crystal	space group	system	theory	remark	magnetic moment [μB per atom]
MnS2O6F2	P-3	two-dimensional structure, 1L nanosheet	HSE06+D3(BJ)	-	0.45
Y2FeC2(001) slab	C2/m	16.9 Å thick film	DFT-HSE06	-	0.36
PbMn2O6(11-20) slab	P-31m	9.8 Å thick film	DFT-HSE06	not the ground state	0.47
Ba3FeRuZnO9	P3m1	-	DFT-PBEsol	not the ground state	0.39
CrSiTe3	R-3	two-dimensional structure, 1L nanosheet	DFT-HSE06	-	0.60
CoAg3Cu2(100) slab	C2/m	12.3 Å thick film	r²SCAN+rVV10	-	0.30
MnCu2Ga(110) slab	Fm-3m	4.1 Å thick film	DFT-r2SCAN	-	1.10
CoIn	P6/mmm	(10-11) surface, 10.4 Å film	DFT-PBEsol	-	0.52
Fe5Ge(11-20) slab	P-3m1	6.0 Å thick film	SOGGA	-	1.92
Nb2MoCo(110) slab	Fm-3m	4.4 Å thick film	DFT-r2SCAN	-	0.30
NdZnAsO	P4/nmm	-	DFT-r2SCAN	doubtful: the cells may be in different spin or electronic states, so their differences needn't come from the stated change	0.76
WCo4Al(10-10) slab	P-3m1	8.0 Å thick film	DFT-PBEsol	-	0.58
GdRu2B2	Fddd	(010) surface, 4.4 Å film	PBEsol+SOC	-	1.40
CuSiO3	Pmma	-	LDA+U	not the ground state	0.20
Co2Pt2Cu3	C2/m	-	DFT-r2SCAN	-	0.63
YMn2Ga4(101) slab	I4/mmm	4.0 Å thick film	r²SCAN+rVV10	-	1.14